{"compound": "TaNbCN", "space_group": "P-6m2", "method": "revTPSS", "electronic density of states near the Fermi level (within about 0.2 eV) [states/eV per atom]": 0.493}
{"compound": "WRuO4", "space_group": "Cmmm", "system": "biaxially strained by -3% in the (010) plane", "method": "PBE", "electronic density of states near the Fermi level (within about 0.2 eV) [states/eV per atom]": 0.426, "half-trace of the in-plane stress tensor (compression negative) [GPa]": -22.45}
{"compound": "GeSi3C4", "space_group": "Cm", "system": "biaxially strained by -1% in the (001) plane", "method": "GFN1-xTB (tight binding)", "electronic density of states near the Fermi level (within about 0.2 eV) [states/eV per atom]": 0.166, "strain energy per atom [meV/atom]": 2.228, "half-trace of the in-plane stress tensor (compression negative) [GPa]": -3.029}
{"compound": "L12 Ni3Pt", "space_group": "Pm-3m", "method": "revTPSS", "electronic density of states near the Fermi level (within about 0.2 eV) [states/eV per atom]": 1.434, "DOS spin polarization near EF [%]": -69.11, "maximum local spin moment [Bohr magnetons]": 0.746}
{"compound": "YIr2Si2", "space_group": "I4/mmm", "system": "at 9 GPa", "method": "WC", "electronic density of states near the Fermi level (within about 0.2 eV) [states/eV per atom]": 0.332}
{"compound": "TaCrMo2N4", "space_group": "P-6m2", "system": "uniaxially strained by -1.5% along [11-20]", "method": "LDA", "electronic density of states near the Fermi level (within about 0.2 eV) [states/eV per atom]": 0.452}
{"compound": "Hf5CN4", "space_group": "R-3m", "system": "biaxially strained by -0.8% in the (0001) plane", "method": "PBEsol", "electronic density of states near the Fermi level (within about 0.2 eV) [states/eV per atom]": 0.274, "strain energy per atom [meV/atom]": 2.370, "half-trace of the in-plane stress tensor (compression negative) [GPa]": -4.151}
{"compound": "Ag2CuIn3Sn2", "space_group": "Pm", "method": "LAK", "electronic density of states near the Fermi level (within about 0.2 eV) [states/eV per atom]": 0.383}
{"compound": "W2ReS5Se", "system": "two-dimensional (2D) nanosheet", "method": "PBEsol", "electronic density of states near the Fermi level (within about 0.2 eV) [states/eV per atom]": 0.494, "DOS spin polarization near EF [%]": 16.27, "maximum local spin moment [Bohr magnetons]": 0.291}
{"compound": "Cd2SSe", "space_group": "R-3m", "method": "revPBE", "remark": "doubtful", "electronic density of states near the Fermi level (within about 0.2 eV) [states/eV per atom]": 0.091}
{"compound": "Ti4MoAl3", "space_group": "Cm", "system": "biaxially strained by -2% in the (100) plane", "method": "r2SCAN", "remark": "doubtful: the average over energy may be far from the value at the Fermi level itself, and can even change the other way", "electronic density of states near the Fermi level (within about 0.2 eV) [states/eV per atom]": 0.750}
{"compound": "CuSnO2", "space_group": "P4mm", "system": "uniaxially strained by -1% along [100]", "method": "PBE+D3(BJ)", "electronic density of states near the Fermi level (within about 0.2 eV) [states/eV per atom]": 0.426, "average vF [10⁵ m/s]": 3.438, "strain energy per atom [meV/atom]": 0.574, "axial stress under uniaxial loading (tensile positive) [GPa]": -1.288}
{"compound": "RhPd", "space_group": "P4/mmm", "system": "-3.6% uniaxial strain along [110], other dimensions held", "method": "SCAN", "electronic density of states near the Fermi level (within about 0.2 eV) [states/eV per atom]": 1.581, "average vF [10⁵ m/s]": 3.879, "strain energy per atom [meV/atom]": 21.52, "axial stress under uniaxial loading (tensile positive) [GPa]": -13.71}
{"compound": "WTaAg2", "space_group": "Imm2", "method": "AM05", "electronic density of states near the Fermi level (within about 0.2 eV) [states/eV per atom]": 0.956, "average vF [10⁵ m/s]": 2.690}
{"compound": "Ge4PbC3", "space_group": "P3m1", "method": "r2SCAN", "electronic density of states near the Fermi level (within about 0.2 eV) [states/eV per atom]": 0.193}
{"compound": "TaRuAlCo", "space_group": "Pmmm", "method": "PBEsol", "electronic density of states near the Fermi level (within about 0.2 eV) [states/eV per atom]": 0.649, "average vF [10⁵ m/s]": 3.178, "DOS spin polarization near EF [%]": 35.62, "maximum local spin moment [Bohr magnetons]": 0.585}
{"compound": "B2 HfRu", "space_group": "Pm-3m", "method": "PBE", "electronic density of states near the Fermi level (within about 0.2 eV) [states/eV per atom]": 0.215, "average vF [10⁵ m/s]": 6.681, "directionally averaged bare plasma frequency [eV]": 4.457, "orientationally averaged ρλ figure of merit [10⁻¹⁶ Ω m²]": 20.35}
{"compound": "T′-phase La2CuO4", "method": "PBEsol", "remark": "doubtful", "electronic density of states near the Fermi level (within about 0.2 eV) [states/eV per atom]": 0.119}
{"compound": "NbP", "space_group": "P-6m2", "method": "PW91", "electronic density of states near the Fermi level (within about 0.2 eV) [states/eV per atom]": 0.292, "average vF [10⁵ m/s]": 3.093}
{"compound": "HfTa2NbC4", "space_group": "Cm", "system": "biaxially strained by -2.25% in the (001) plane", "method": "r2SCAN", "electronic density of states near the Fermi level (within about 0.2 eV) [states/eV per atom]": 0.292, "strain energy per atom [meV/atom]": 26.81, "half-trace of the in-plane stress tensor (compression negative) [GPa]": -17.13}
{"compound": "PdAgCuBi", "space_group": "P3m1", "system": "in the PdAgCuIn lattice", "method": "PBE", "electronic density of states near the Fermi level (within about 0.2 eV) [states/eV per atom]": 0.332}
{"compound": "Pt4SiGe3", "space_group": "Pm", "system": "+1% biaxial strain in the (100) plane", "method": "optB88-vdW", "electronic density of states near the Fermi level (within about 0.2 eV) [states/eV per atom]": 0.297, "strain energy per atom [meV/atom]": 1.823, "half-trace of the in-plane stress tensor (compression negative) [GPa]": 1.640}
{"compound": "IrCu3", "space_group": "Cmmm", "method": "PBEsol", "electronic density of states near the Fermi level (within about 0.2 eV) [states/eV per atom]": 0.547, "average vF [10⁵ m/s]": 5.150}
{"compound": "ZrSnSe3Te", "system": "two-dimensional (2D) nanosheet, biaxial strain ε∥ = +1.5%", "method": "PBEsol", "electronic density of states near the Fermi level (within about 0.2 eV) [states/eV per atom]": 0.181, "strain energy per atom [meV/atom]": 3.999, "mean normal membrane stress (tension positive) [N/m]": 0.998}
{"compound": "Ru2RhCo", "space_group": "P2/m", "system": "+1.12% shear strain between [100] and [010]", "method": "PBE", "electronic density of states near the Fermi level (within about 0.2 eV) [states/eV per atom]": 1.270, "average vF [10⁵ m/s]": 4.223, "strain energy per atom [meV/atom]": 0.929, "shearing stress (τ) [GPa]": 1.996}
{"compound": "GeTaCSn", "space_group": "Pmm2", "system": "in the GePbCSn lattice", "method": "r2SCAN+rVV10", "electronic density of states near the Fermi level (within about 0.2 eV) [states/eV per atom]": 0.940, "average vF [10⁵ m/s]": 2.669}
{"compound": "NaInB2C2", "space_group": "P-3m1", "method": "PBE", "electronic density of states near the Fermi level (within about 0.2 eV) [states/eV per atom]": 0.233}
{"compound": "TaMoS3Te", "space_group": "P3m1", "method": "LDA", "electronic density of states near the Fermi level (within about 0.2 eV) [states/eV per atom]": 0.629}
{"compound": "HfZrC2", "space_group": "R-3m", "method": "AM05", "electronic density of states near the Fermi level (within about 0.2 eV) [states/eV per atom]": 0.147}
{"compound": "Mo7W", "space_group": "Im-3m", "method": "PBE", "remark": "doubtful", "electronic density of states near the Fermi level (within about 0.2 eV) [states/eV per atom]": 0.555}
{"compound": "V3MoO6", "space_group": "R3", "method": "AM05", "electronic density of states near the Fermi level (within about 0.2 eV) [states/eV per atom]": 0.341, "DOS spin polarization near EF [%]": 52.35, "maximum local spin moment [Bohr magnetons]": 1.270}
{"compound": "TaNbSi2", "space_group": "R-3m", "method": "PBEsol", "electronic density of states near the Fermi level (within about 0.2 eV) [states/eV per atom]": 0.635, "average vF [10⁵ m/s]": 5.019}